Calculated properties

Formula, Space group, System, Theory, a-axis length [Å], Lattice constant b [Å], Unit-cell edge length c [Å], ρ [g/cm^3], Nearest-neighbor distance averaged over all atoms [Å], Shortest bond length from Mo to its first coordination sphere [Å]
Mo3ReS8, Imm2, +1.5% uniaxial deformation along [100], PBE+D3(BJ), 3.180, 24.01, 5.435, 5.846, 2.391, 2.396